Calculated properties

- zincite (ZnO), Li atom occupying a Zn lattice site (Li$_\text{Zn}$), charge -1, atom: Zn with 4 O at 1.93 to 2.01 Å, 3.2 Å from the defect: PBEsol ΔSCF on r2SCAN geometries (remark: such values missed their lab check, which had only other elements) core-level Zn 2p binding-energy shift (relative to the perfect crystal) -0.48 eV
- amorphous In-Ga-Zn oxide (In:Ga:Zn = 1:1:4), Zn atom (with a share of the trapped electrons; neighbours O at 1.99, 1.99 and 2.17 Å; nearest metal Ga at 2.51 Å; 1.54 Å from the defect) at an O vacancy (charge 0; the missing O was bonded to 1 Ga and 2 Zn; nearest metals Zn at 1.5 Å, Ga at 1.6 Å, Zn at 1.8 Å, Zn at 3.4 Å and In at 3.6 Å): HSE06 ΔSCF on r2SCAN geometries (remark: not checked against measurements; a learned potential made the glass) core-level Zn 2p binding-energy shift (relative to its element's mean in the defect-free film) 0.10 eV